ZnGeCl6, sheet, at the lattice parameters of ZnGeBr6 by PW91 → calculated energy gap 2.3 eV
tetragonal LiOH [P4/nmm, tetragonal] by PBE0@PBE → calculated energy gap 6.9 eV
orthorhombic SnSi3 [Imm2, orthorhombic] by DFT-PBEsol (remark: doubtful: the gap is so narrow that the bands may be crossed or inverted) → calculated energy gap 0.1 eV
δ-MgB2H8, (100) in-plane biaxial strain of +1% by HSE06@PBE → calculated energy gap 6.7 eV
monoclinic CdZnW2O8 [P2, monoclinic], +1.2% strain applied along the [100] axis by PBE0@PBE → calculated energy gap 5.4 eV
B20 CoSi, biaxially strained by +3.6% in the (001) plane, cell otherwise fixed by DFT (LDA) → calculated energy gap 0.0 eV
TiSSe, sheet, biaxially strained in plane by +2.4% by BLYP → calculated energy gap 0.2 eV
tetragonal Pb2ZrTiO6 [P4mm, tetragonal] by DFT-HSE06 → calculated energy gap 3.7 eV